{"compound": "Cd2SnGeP4", "space_group": "Ama2", "method": "r²SCAN", "DOS near EF (about ±0.4 eV) [states/eV per atom]": 0.151}
{"compound": "CaRu₄Sb₁₂ skutterudite", "method": "r²SCAN", "remark": "doubtful: the average over energy may be far from the value at the Fermi level itself, and can even change the other way", "DOS near EF (about ±0.4 eV) [states/eV per atom]": 0.630}